Calculations on an ordered monolayer of the amine C8H19N (R-NH2 → RNH2*, R = octyl) on pristine (100) facet of Cu (4.51 molecules per nm², 2 per cell) with rev-vdW-DF2 (remark: not every molecule is bonded to the surface) yield a gauche defect count of the molecular tails of 0 per cell, an avg. no. of bonds to substrate of 0.5 per molecule and a N_ads–Cu_surf bond distance of 2.09 Å.
With rev-vdW-DF2, we obtain for an ordered monolayer of the thiol C6H5F9S (R-SH → RS* + H*, R = 1H,1H,2H,2H-perfluorohexyl, H* on a surface anion) on adsorbate-free α-Al₂O₃(0001) (2.56 molecules per nm², 1 per cell) a gauche defect count of the molecular tails of 1 per cell, an avg. no. of bonds to substrate of 2 per molecule, a F_ads–Al_surf bond distance of 2.04 Å and a S_ads–Al_surf bond distance of 2.23 Å.
Calculations on an ordered monolayer of the thiol C11H24OS (R-SH → RS* + ½ H2, R = 11-hydroxyundecyl) on bare Ru(0001) (4.54 molecules per nm², 2 per cell) with rev-vdW-DF2 yield a gauche defect count of the molecular tails of 0 per cell, an avg. no. of bonds to substrate of 3 per molecule and an average S–Ru bond length (molecule–surface) of 2.46 Å.
Calculations on an ordered monolayer of the sulfonic acid C12H26O3S (R-SO3H → RSO3* + H*, R = dodecyl, H* on a surface anion) on bare monoclinic HfO2(001) (2.53 molecules per nm², 2 per cell) with rev-vdW-DF2 (remark: includes a rearrangement of the surface) yield a gauche defect count of the molecular tails of 0 per cell, an avg. no. of bonds to substrate of 2 per molecule and an average O–Hf bond length (molecule–surface) of 2.19 Å.
Calculations on an ordered monolayer of the alkyne C12H5F17 (R-C≡CH → RCC* + ½ H2, R = 1H,1H,2H,2H-perfluorodecyl) on pristine (110) facet of W (2.83 molecules per nm², 1 per cell) with rev-vdW-DF2 yield a gauche defect count of the molecular tails of 0 per cell, an avg. no. of bonds to substrate of 6 per molecule and an average C–W bond length (molecule–surface) of 2.22 Å.
With rev-vdW-DF2, we obtain for an ordered monolayer of the carboxylic acid C12H24O2 (R-COOH → RCOO* + ½ H2, R = undecyl) on pristine (110) facet of Mo (3.58 molecules per nm², 1 per cell) (remark: a carboxylate has bent over, and binds through its carbon too) a gauche defect count of the molecular tails of 0 per cell, an avg. no. of bonds to substrate of 6 per molecule, an average O–Mo bond length (molecule–surface) of 2.17 Å and an average C–Mo bond length (molecule–surface) of 2.40 Å.
Calculations on an ordered monolayer of the carboxylic acid C5H10O2 (R-COOH → RCOO* + H*, R = butyl, H* on a surface anion) on bare anatase TiO2(101) (5.17 molecules per nm², 2 per cell) with rev-vdW-DF2 (remark: protons moved, so the layer isn't quite the equation's product) yield a gauche defect count of the molecular tails of 0 per cell, an avg. no. of bonds to substrate of 1 per molecule and an average O–Ti bond length (molecule–surface) of 2.06 Å.
With rev-vdW-DF2, we obtain for an ordered monolayer of the carboxylic acid C13H26O2 (R-COOH → RCOO* + ½ H2, R = dodecyl) on pristine (0001) facet of Co (3.81 molecules per nm², 1 per cell) a gauche defect count of the molecular tails of 0 per cell, an avg. no. of bonds to substrate of 2 per molecule and an average O–Co bond length (molecule–surface) of 1.98 Å.